DFT results

At the DFT-r2SCAN level, SrMnFeC2 (I-4m2) shows an imaginary part of the interband dielectric function at 3 eV of 6.2 and an imaginary part of the interband dielectric function at 5 eV of 8.5.

At the r²SCAN+rVV10 level, InTeSe3 (P21/m) shows an imaginary part of the interband dielectric function at 3 eV of 12 and an imaginary part of the interband dielectric function at 5 eV of 5.5.

At the DFT-r2SCAN level, trigonal Mg₆IrPt₂ intermetallic (P3̄m1, No. 164) shows an imaginary part of the interband dielectric function at 3 eV of 9.4 and an imaginary part of the interband dielectric function at 5 eV of 5.3.

According to DFT-r2SCAN, tetragonal La₂MgAg₃In₄ intermetallic (P4̄m2, No. 115) has an imaginary part of the interband dielectric function at 3 eV of 11 and an imaginary part of the interband dielectric function at 5 eV of 5.2.

At the DFT-r2SCAN level, hexagonal magnesium nickel arsenide (Mg₂NiAs₂) (P6₃/mmc, No. 194) shows an imaginary part of the interband dielectric function at 0.5 eV of 25, an imaginary part of the interband dielectric function at 0.75 eV of 34, an imaginary part of the interband dielectric function at 1 eV of 39, an imaginary part of the interband dielectric function at 1.25 eV of 37, an imaginary part of the interband dielectric function at 1.5 eV of 24 and an imaginary part of the interband dielectric function at 2 eV of 8.7.

At the DFT-r2SCAN level, orthorhombic La₅Co₂Al₃ intermetallic (Cmcm, No. 63) shows an imaginary part of the interband dielectric function at 0.5 eV of 64, an imaginary part of the interband dielectric function at 0.75 eV of 49, an imaginary part of the interband dielectric function at 1 eV of 40, an imaginary part of the interband dielectric function at 1.25 eV of 33, an imaginary part of the interband dielectric function at 1.5 eV of 30 and an imaginary part of the interband dielectric function at 2 eV of 22.

At the DFT-r2SCAN level, monoclinic Y₆GeSe₃S₂ (C2/m, No. 12) shows an imaginary part of the interband dielectric function at 3 eV of 4.7 and an imaginary part of the interband dielectric function at 5 eV of 5.8.

At the DFT-r2SCAN level, hexagonal thulium cobalt boride (TmCo₄B) (P6/mmm, No. 191) shows an imaginary part of the interband dielectric function at 3 eV of 14 and an imaginary part of the interband dielectric function at 5 eV of 6.8.

At the DFT-r2SCAN level, cubic ScHfNiRh intermetallic (F4̄3m, No. 216) shows an imaginary part of the interband dielectric function at 0.5 eV of 58, an imaginary part of the interband dielectric function at 0.75 eV of 21, an imaginary part of the interband dielectric function at 1 eV of 11, an imaginary part of the interband dielectric function at 1.25 eV of 8.5, an imaginary part of the interband dielectric function at 1.5 eV of 8.0 and an imaginary part of the interband dielectric function at 2 eV of 9.1.

According to DFT-r2SCAN, orthorhombic samarium cobalt silicide (SmCoSi₂) (Cmcm, No. 63) has an imaginary part of the interband dielectric function at 0.5 eV of 42, an imaginary part of the interband dielectric function at 0.75 eV of 33, an imaginary part of the interband dielectric function at 1 eV of 22, an imaginary part of the interband dielectric function at 1.25 eV of 17, an imaginary part of the interband dielectric function at 1.5 eV of 14 and an imaginary part of the interband dielectric function at 2 eV of 11.

At the DFT-r2SCAN level, orthorhombic Fe₂PdPt intermetallic (Cmmm, No. 65) shows an imaginary part of the interband dielectric function at 0.5 eV of 43, an imaginary part of the interband dielectric function at 0.75 eV of 17, an imaginary part of the interband dielectric function at 1 eV of 15, an imaginary part of the interband dielectric function at 1.25 eV of 19, an imaginary part of the interband dielectric function at 1.5 eV of 26 and an imaginary part of the interband dielectric function at 2 eV of 26.

According to DFT-r2SCAN, SrMg22Ga6 (Fm-3m) has an imaginary part of the interband dielectric function at 3 eV of 8.1 and an imaginary part of the interband dielectric function at 5 eV of 2.1.

According to DFT-r2SCAN, tetragonal ZrTi₄Ru₅ intermetallic (P4/mmm, No. 123) has an imaginary part of the interband dielectric function at 3 eV of 27 and an imaginary part of the interband dielectric function at 5 eV of 15.

At the DFT-r2SCAN level, tetragonal Mg₂NiIn intermetallic (P4/mmm, No. 123) shows an imaginary part of the interband dielectric function at 3 eV of 10 and an imaginary part of the interband dielectric function at 5 eV of 2.8.

At the DFT-r2SCAN level, monoclinic Cu₄Ag₂Au₅ intermetallic (C2/m, No. 12) shows an imaginary part of the interband dielectric function at 3 eV of 6.7 and an imaginary part of the interband dielectric function at 5 eV of 4.5.

At the DFT-r2SCAN level, rhombohedral Mg₂IrCu₃ intermetallic (R3̄m, No. 166) shows an imaginary part of the interband dielectric function at 0.5 eV of 48, an imaginary part of the interband dielectric function at 0.75 eV of 43, an imaginary part of the interband dielectric function at 1 eV of 29, an imaginary part of the interband dielectric function at 1.25 eV of 31, an imaginary part of the interband dielectric function at 1.5 eV of 25 and an imaginary part of the interband dielectric function at 2 eV of 25.

According to r²SCAN+rVV10, monoclinic calcium gallium bromide (Ca₂GaBr) (P2₁/m, No. 11) has an imaginary part of the interband dielectric function at 0.5 eV of 13, an imaginary part of the interband dielectric function at 0.75 eV of 9.6, an imaginary part of the interband dielectric function at 1 eV of 9.6, an imaginary part of the interband dielectric function at 1.25 eV of 15, an imaginary part of the interband dielectric function at 1.5 eV of 14 and an imaginary part of the interband dielectric function at 2 eV of 12.

At the r²SCAN+rVV10 level, orthorhombic BaCuBi₃ intermetallic (Pmn2₁, No. 31) shows an imaginary part of the interband dielectric function at 3 eV of 11 and an imaginary part of the interband dielectric function at 5 eV of 6.5.

According to r²SCAN+rVV10, tetragonal barium calcium palladium antimonide (Ba₂CaPd₃Sb₄) (P4̄m2, No. 115) has an imaginary part of the interband dielectric function at 3 eV of 11 and an imaginary part of the interband dielectric function at 5 eV of 6.6.

According to DFT-r2SCAN, RhCu2Au (P4/mmm) has an imaginary part of the interband dielectric function at 3 eV of 11 and an imaginary part of the interband dielectric function at 5 eV of 5.2.

At the DFT-r2SCAN level, orthorhombic YbPdAl₂ intermetallic (Cmcm, No. 63) shows an imaginary part of the interband dielectric function at 3 eV of 14 and an imaginary part of the interband dielectric function at 5 eV of 4.7.

At the DFT-r2SCAN level, Ti4NbN4 (I4/m) shows an imaginary part of the interband dielectric function at 0.5 eV of 62, an imaginary part of the interband dielectric function at 0.75 eV of 51, an imaginary part of the interband dielectric function at 1 eV of 41, an imaginary part of the interband dielectric function at 1.25 eV of 34, an imaginary part of the interband dielectric function at 1.5 eV of 29 and an imaginary part of the interband dielectric function at 2 eV of 26.

At the DFT-r2SCAN level, hexagonal YMgRh intermetallic (P6̄2m, No. 189) shows an imaginary part of the interband dielectric function at 3 eV of 13 and an imaginary part of the interband dielectric function at 5 eV of 4.6.

At the DFT-r2SCAN level, La3Pd8Ag (R3m) shows an imaginary part of the interband dielectric function at 3 eV of 15 and an imaginary part of the interband dielectric function at 5 eV of 8.6.